Simulation summary

| Formula | Method | Remark | Segregation energy from the same defect in bulk NiAl (negative if bound) [eV] |
|---|---|---|---|
| diffusion of the pair of substitutional Nb and a vacancy on Ni sites along the Σ3 (112)[1-10] symmetric tilt grain boundary in CsCl-type NiAl | PBEsol | not checked against measurements | -0.82 |